Simulation summary

Si vacancy near the interface of HfO2/SiO2 on Si0.75Ge0.25(001) pseudomorphically strained to Si, d = 3.1 Å from interface 4 on the Si0.75Ge0.25 side, lower Si0.75Ge0.25 (001) face contacting SiO2, 2×Ge + 2×Si coordination by DFT-HSE06 (remark: one site in one model; not converged with the cell's size; this method missed its lab check) => defect level above the Si0.75Ge0.25 VBM for a change of charge from -1 to -2 with atoms frozen in the initial-state geometry 0.85 eV, reorganisation energy released in charge state -2 after vertical charge transition from -1 0.18 eV, defect level above the Si0.75Ge0.25 VBM for a change of charge from -2 to -1 with atoms frozen in the initial-state geometry 0.32 eV, reorganisation energy released in charge state -1 after vertical charge transition from -2 0.35 eV, ΔQ between the relaxed geometries of charge states -1 and -2 6.1 amu^½ Å
vacant Si site near the interface between a SiO2 overlayer and Si0.75Ge0.25(110) constrained to the in-plane lattice of Si, 6.7 Å into Si0.75Ge0.25 from interface no. 1, site having 2 Ge and 2 Si atoms as bonding partners by DFT-HSE06 (remark: one site in one model; this method missed its lab check) => defect level above the Si0.75Ge0.25 VBM for a change of charge from 0 to -1 with atoms frozen in the initial-state geometry 0.72 eV, reorganisation energy released in charge state -1 after vertical charge transition from 0 0.18 eV, defect level above the Si0.75Ge0.25 VBM for a change of charge from -1 to 0 with atoms frozen in the initial-state geometry 0.34 eV, reorganisation energy released in charge state 0 after vertical charge transition from -1 0.21 eV, ΔQ between the relaxed geometries of charge states 0 and -1 4.0 amu^½ Å